At the DFT-LDA level, Mg1 Se2 Zr1 (P6_3/mmc) (remark: doubtful: it includes the strain energy of another functional's geometry) shows a formation energy of -1.3 eV per atom. At the PET-OMAD-S (machine-learned potential) level, Ba3CuIn (C2/m) shows a shear modulus (Hill average) of 7.33 GPa, a Young's modulus (Hill average) of 18.47 GPa, a Poisson's ratio (Hill average) of 0.260, a longitudinal speed of sound in a polycrystal of 2.130 km/s, a transverse speed of sound in a polycrystal of 1.213 km/s and an elastic Debye temperature of 118.0 K. At the SevenNet-0 (machine-learned potential) level, Al1 Cu11 (P-62m) shows a formation energy of -0.1 eV per atom. At the SevenNet-l3i5 (machine-learned potential) level, the point defect Ga_Pt (next to 8 Fe and 4 Pt) in Fe5 Pt3 (Cmmm) (1 in 12) (remark: doubtful: it relaxed to a cell whose proportions differ from the given one's by over 8%) shows a substitution energy of 0.2 eV.